beta-Si₃N₄ (0001) (clean surface), Br atom (bonded to Si of the surface) of reacted HBr (split into Br (on Si) and H (on N)), coverage 0.67 per nm²
functional: HSE06 ΔSCF on r2SCAN+rVV10 geometries
remark: not checked against measurements; the surface is metastable, as it has a lower form; other products may be lower
Br 3d5/2 core-electron binding energy shift (ΔCEBE) relative to Br bound to H in an isolated HBr molecule: -2.37 eV

Ru(0001) with one hcp-bound O atom per four top-layer Ru atoms (2×2 periodicity), Br atom (bonded to Hf) of intact adsorbed HfBr4, coverage 0.99 per nm²
functional: r2SCAN ΔSCF on r2SCAN+rVV10 geometries
remark: not checked against measurements; partly dissociated, with a bond stretched by over 18%; a bond of the surface opens
Br 3d5/2 binding energy shift relative to Br bonded to Hf in gas-phase HfBr₄ (work function of the adsorbate-free surface added): -2.22 eV
initial-state contribution to the Br 3d5/2 core-level shift relative to Br bonded to Hf in gas-phase HfBr₄, with the work function of the adsorbate-free surface added: -0.45 eV
final-state contribution to the Br 3d5/2 core-level shift relative to Br bonded to Hf in gas-phase HfBr₄, with the work function of the adsorbate-free surface added: -1.77 eV

bare RuAl(110), Br atom (bonded to 2 Ru and Al of the surface) of reacted HBr (split into Br (on Al and Ru) and H (on Ru)), coverage 1.00 per nm²
functional: PBEsol ΔSCF on r2SCAN+rVV10 geometries
remark: not checked against measurements; other products may be lower
Br 3d5/2 binding energy shift relative to Br bonded to H in gas-phase HBr (work function of the adsorbate-free surface added): -3.40 eV

Si₀.₅Ge₀.₅(100)-(2×1) with the dangling bond of every dimer atom saturated by one H, Br atom (bonded to Si of the surface) of reacted Br2 (split into Br (on Ge) and Br (on Si)), coverage 0.82 per nm²
functional: PBEsol ΔSCF on r2SCAN+rVV10 geometries
remark: not checked against measurements; one random arrangement of the alloy; other products may be lower
Br 3d5/2 CLS vs. Br-bonded Br in gas-phase Br₂: -3.45 eV

pristine NiAl(110), Br atom (bonded to Ti, and to Al of the surface; one of 4 alike) of intact adsorbed TiBr4, coverage 1.08 per nm²
functional: r2SCAN ΔSCF on r2SCAN+rVV10 geometries
remark: not checked against measurements
Br 3d5/2 binding energy shift relative to Br bonded to Ti in gas-phase TiBr₄ (work function of the adsorbate-free surface added): -2.24 eV
initial-state contribution to the Br 3d5/2 core-level shift relative to Br bonded to Ti in gas-phase TiBr₄, with the work function of the adsorbate-free surface added: -0.07 eV
final-state contribution to the Br 3d5/2 core-level shift relative to Br bonded to Ti in gas-phase TiBr₄, with the work function of the adsorbate-free surface added: -2.17 eV

hydroxylated m-HfO₂(1̄11) slab with 2.3 singly coordinated and 2.3 bridge-bonded OH groups per nm² of surface, Br atom (bonded to Hf of the surface; accepting an H bond from O) of reacted HfBr4 (split into Br3Hf (on Hf and O) and Br (on Hf)), coverage 0.76 per nm²
functional: r2SCAN ΔSCF on r2SCAN+rVV10 geometries
remark: not checked against measurements; other products may be lower
Br 3d5/2 core-electron binding energy shift (ΔCEBE) relative to Br bound to Hf in an isolated HfBr₄ molecule: -3.14 eV
Br 3d5/2 CLS in the initial-state approximation, relative to Br bonded to Hf in isolated HfBr₄ molecules: -2.08 eV
final-state term of ΔBE(Br 3d5/2) vs. gas-phase HfBr₄ (reference Br bonded to Hf): -1.06 eV

bare Cu(111), Br atom (bonded to 3 Cu of the surface; one of 2 alike) of reacted SnBr4 (split into Br2Sn (on Cu) and 2 × Br (on Cu)), coverage 1.14 per nm²
functional: PBEsol ΔSCF on r2SCAN+rVV10 geometries
remark: not checked against measurements; other products may be lower
Br 3d5/2 binding energy shift relative to Br bonded to Sn in gas-phase SnBr₄ (work function of the adsorbate-free surface added): -2.53 eV

amorphous SiO2 with 4.1 OH per nm², Br atom (in Br2Hf; bonded to Hf; one of 2 alike) of the adsorbed product of the step O-H* + O-HfBr3* → (O)2HfBr2* + HBr (earlier: HfBr4 binds at O-H and loses Br as HBr), coverage 0.69 per nm²
functional: HSE06 ΔSCF on r2SCAN+rVV10 geometries
remark: not checked against measurements; one small patch, and a learned potential made the glass; the surface is metastable, as it has a lower form; the product may have lower forms
Br 3d5/2 core-electron binding energy shift (ΔCEBE) relative to Br bound to Hf in an isolated HfBr₄ molecule: -0.61 eV

amorphous Al2O3 with 7.2 OH per nm², Br atom (bonded to Si; Br-Si 2.21 Å; one of 2 alike) of intact adsorbed SiBr4, coverage 0.90 per nm²
functional: PBEsol ΔSCF on r2SCAN+rVV10 geometries
remark: not checked against measurements; one small patch, and a learned potential made the glass; the surface is metastable, as it has a lower form; at best metastable, as a reacted form is lower
Br 3d5/2 core-electron binding energy shift (ΔCEBE) relative to Br bound to Si in an isolated SiBr₄ molecule: -1.95 eV

clean CoSi₂(111) surface with Si–Co–Si trilayer termination, Br atom (bonded to Si and Co of the surface; one of 2 alike) of reacted Br2 (split into 2 × Br (on Co and Si)), coverage 0.91 per nm²
functional: PBEsol ΔSCF on r2SCAN+rVV10 geometries
remark: not checked against measurements; other products may be lower
Br 3d5/2 binding energy plus the adsorbate-free surface's work function, minus the same level's binding energy for Br bonded to Br in gas-phase Br₂: -3.24 eV

clean Ge(100)-p(2×2) with buckled dimers, Br atom (bonded to Ge of the surface) of reacted HBr (split into Br (on Ge) and H (on Ge)), coverage 0.78 per nm²
functional: HSE06 ΔSCF on r2SCAN+rVV10 geometries
remark: not checked against measurements; other products may be lower
Br 3d5/2 core-electron binding energy shift (ΔCEBE) relative to Br bound to H in an isolated HBr molecule: -3.98 eV

adsorbate-free Rh(111), Br atom (bonded to H, and to Rh of the surface) of intact adsorbed HBr, coverage 1.01 per nm²
functional: PBEsol ΔSCF on r2SCAN+rVV10 geometries
remark: not checked against measurements; at best metastable, as a reacted form is lower
Br 3d5/2 binding energy shift relative to Br bonded to H in gas-phase HBr (work function of the adsorbate-free surface added): -1.64 eV

Si(100)(2×1) with 0.5 ML OH and 0.5 ML H paired on each dimer, with OH confined to one side of the row, Br atom (in HBr; bonded to H; accepting an H bond from O) of reacted HBr (split into Br (with no bond to the surface) and H (on O)), coverage 0.85 per nm²
functional: r2SCAN ΔSCF on r2SCAN+rVV10 geometries
remark: not checked against measurements; other products may be lower
Br 3d5/2 core-electron binding energy shift (ΔCEBE) relative to Br bound to H in an isolated HBr molecule: -4.56 eV
Br 3d5/2 CLS in the initial-state approximation, relative to Br bonded to H in isolated HBr molecules: -1.97 eV
final-state term of ΔBE(Br 3d5/2) vs. gas-phase HBr (reference Br bonded to H): -2.59 eV

pristine NiSi(010) in the Pnma setting with b as the smallest lattice parameter, Br atom (bonded to Si; one of 3 alike) of intact adsorbed SiBr4, coverage 0.89 per nm²
functional: RPBE ΔSCF on r2SCAN+rVV10 geometries
remark: not checked against measurements; the thin slab distorts; the surface is metastable, as it has a lower form; at best metastable, as a reacted form is lower; a charge-transfer final state, so the main line may lie higher
Br 3d5/2 binding energy shift relative to Br bonded to Si in gas-phase SiBr₄ (work function of the adsorbate-free surface added): -1.40 eV

adsorbate-free W(110), Br atom (in Br4Hf; bonded to Hf, and to W of the surface; one of 2 alike) of reacted HfBr4 (split into Br2Hf (on W) and 2 × Br (on W)), coverage 0.88 per nm²
functional: PBEsol ΔSCF on r2SCAN+rVV10 geometries
remark: not checked against measurements; other products may be lower
Br 3d5/2 binding energy shift relative to Br bonded to Hf in gas-phase HfBr₄ (work function of the adsorbate-free surface added): -1.78 eV

pristine GaAs(110), Br atom (bonded to Ga of the surface) of reacted HBr (split into Br (on Ga) and H (on As)), coverage 0.74 per nm²
functional: r2SCAN ΔSCF on r2SCAN+rVV10 geometries
remark: not checked against measurements; other products may be lower
Br 3d5/2 core-electron binding energy shift (ΔCEBE) relative to Br bound to H in an isolated HBr molecule: -4.34 eV
Br 3d5/2 CLS in the initial-state approximation, relative to Br bonded to H in isolated HBr molecules: -1.33 eV
final-state term of ΔBE(Br 3d5/2) vs. gas-phase HBr (reference Br bonded to H): -3.01 eV

half-monolayer (2×1) phase of O in triply coordinated sites on Mo(110), Br atom (bonded to Hf) of intact adsorbed HfBr4, coverage 0.89 per nm²
functional: RPBE ΔSCF on r2SCAN+rVV10 geometries
remark: not checked against measurements; partly dissociated, with a bond stretched by over 18%
Br 3d5/2 binding energy shift relative to Br bonded to Hf in gas-phase HfBr₄ (work function of the adsorbate-free surface added): -2.10 eV

pristine MgO(100), Br atom (bonded to Mg of the surface; accepting an H bond from O) of reacted HBr (split into Br (on Mg) and H (on O)), coverage 0.71 per nm²
functional: PBEsol ΔSCF on r2SCAN+rVV10 geometries
remark: not checked against measurements; other products may be lower
Br 3d5/2 core-electron binding energy shift (ΔCEBE) relative to Br bound to H in an isolated HBr molecule: -4.85 eV

pristine AlN(101̄0), Br atom (bonded to Al of the surface) of reacted HBr (split into Br (on Al) and H (on N)), coverage 1.08 per nm²
functional: PBEsol ΔSCF on r2SCAN+rVV10 geometries
remark: not checked against measurements; other products may be lower
Br 3d5/2 core-electron binding energy shift (ΔCEBE) relative to Br bound to H in an isolated HBr molecule: -3.65 eV